First-principles data

* CaAuGa (Pnma, #62), r2SCAN structure, axes b < a < c: r²SCAN + Boltzmann transport with a constant mean free path (remark: this method missed its lab check; the mean Hall coefficient's sign depends on the scattering that is assumed; the bands' parts of the mean Hall coefficient nearly cancel, so unequal scattering could change even its sign) ordinary R_H (B ∥ a, B → 0, 295 K) 0.400 ×10⁻¹⁰ m³/C, ordinary R_H (B ∥ b, B → 0, 295 K) -3.79 ×10⁻¹⁰ m³/C, ordinary Hall resistivity per unit field ρ_H/B at 295 K for weak B along c (negative for electron-like conduction) -3.81 ×10⁻¹⁰ m³/C, low-field ordinary Hall constant at 295 K, averaged over field directions (positive if hole-like) -2.40 ×10⁻¹⁰ m³/C
* amorphous Ga-Zn oxide (Ga:Zn = 1:2), 11 O atoms (those within 4 Å of the defect) at interstitial H (charge -1; as H on metal; nearest metals Zn at 1.6 Å, Zn at 1.8 Å, Zn at 2.8 Å, Zn at 3.2 Å and Ga at 3.3 Å): r2SCAN (remark: not checked against measurements; a learned potential made the glass; usually not the lowest form at this charge; includes a lasting rearrangement of the glass; without the cell's charged background, about 0.2 eV higher per unit of positive charge) mean initial-state ΔE_B(O 1s) relative to the same atoms with no defect -0.17 eV